crystal; space group; system; method; remark; formation enthalpy [eV]
Mg₂VO₃; Immm, orthorhombic; neutral vacant Mg site, 48-atom cell, from the pure elements; HSE06; doubtful: it includes the strain energy of another functional's geometry; 3.4
Ba₃FeSn₂O₉; P3̄m1, trigonal; neutral interstitial O, 30-atom cell, from the pure elements; r²SCAN; doubtful: the cells may differ in a second way, such as a distortion that only some of them made, so their differences needn't come from the stated change; 1.5
Cd₄OF₆; P4₂/nmc, tetragonal; neutral vacant F site (site 1 of 2), 44-atom cell, from the pure elements; r²SCAN; -; 4.6
ZrPtSi; P63mc; neutral Pt vacancy, 36-atom cell, from the pure elements; HSE06; doubtful: it includes the strain energy of another functional's geometry; 3.1
Cu₂Cr₃SbS₈; R3̄m, rhombohedral; neutral vacant Cu site, 28-atom cell, from the pure elements; PBEsol; -; 1.1
Sr4Au5Ge3; Cm; neutral He interstitial, 36-atom cell, from the pure elements; PBEsol; -; 1.1
Mg₃Ru₂Ga₃; P6̄2m, hexagonal; neutral vacant Ru site, 24-atom cell, from the pure elements; WC; doubtful: it includes the strain energy of another functional's geometry; 0.8
Rh₂CuGe; Fm3̄m, cubic; neutral Cu-on-Ge antisite, 32-atom cell, from the pure elements; PBEsol; doubtful; 1.8